DFT results

The reaction Hf(C2H5)2* + F* + C2H6(g) → Hf(C2H5)3* + HF(g) at a top Hf atom (originally bonded to 5 F and 1 O) on non-crystalline HfO2 with 6.7 F atoms per square nanometre (1.19 nm² supercell) was studied in ωB97M-V//r2SCAN+rVV10 (remark: not checked against measurements; a state may be metastable; one patch of a glass that a learned potential made; the surface is metastable, as it has a lower form), where its energy of reaction for ligand uptake equals 2.77 eV. Within r2SCAN+rVV10, the reaction Al(NMe2)2* + F* + Ga(NMe2)3(g) → Al(NMe2)3* + GaF(NMe2)2(g) at a top Al atom (originally bonded to 2 O and 2 F) on amorphous Al2O3 with 7.2 F per nm² (1.11 nm² cell) (remark: not checked against measurements; a state may be metastable; one patch of a glass that a learned potential made; the surface is metastable, as it has a lower form) is found to have an energy of reaction for ligand uptake of 0.37 eV. The reaction AlI2* + F* + SiI4(g) → AlI3* + SiFI3(g) at a top Al atom (originally bonded to 5 F) on five-coordinate site of α-AlF3(01-12) (1.92 nm² supercell) was studied in ωB97M-V//r2SCAN+rVV10 (remark: not checked against measurements; a state may be metastable), where its energy of reaction for ligand uptake equals 1.10 eV. Within rev-vdW-DF2//r2SCAN+rVV10, the reaction Zr(OiPr)* + F* + iPrOH(g) → Zr(OiPr)2* + HF(g) at a top Zr atom (originally bonded to 6 F) on ZrF4 (β polymorph), (100) surface (1.54 nm² supercell) (remark: not checked against measurements; a state may be metastable) is found to have an energy of reaction for ligand uptake of 0.20 eV.